Simulation summary

melilite-type Eu2MgSi2O7 was studied in PBE+U, where its largest atomic spin magnetic moment equals 6.740 μB. BeMn2GeO4 (#20) was studied in PBE+U, where its largest atomic spin magnetic moment equals 4.510 μB. Sr2NiB6O12 (#148) was studied in DFT (r2SCAN), where its largest atomic spin magnetic moment equals 1.720 μB. Sr2GaMnO5F (Pmmm) was studied in hybrid DFT (HSE06) (remark: not the ground state), where its largest atomic spin magnetic moment equals 2.529 μB. MnGa2O4 (Fd-3m) was studied in DFT-PBEsol, where its largest atomic spin magnetic moment equals 4.358 μB. Experimentally, it has an ordered moment of 3.6 μB (spinel, for Mn, Mn2+ on tetrahedral A sites, neutron diffraction). Mn6PbO8 (#225) was studied in DFT (r2SCAN), where its largest atomic spin magnetic moment equals 4.150 μB. Within PBE+U, Gd6Rh12PdHg4 (#229) is found to have a largest atomic spin magnetic moment of 6.930 μB. Within HSE06@PBE, Re2O4Cl5 (#1) is found to have a largest atomic spin magnetic moment of 0.678 μB.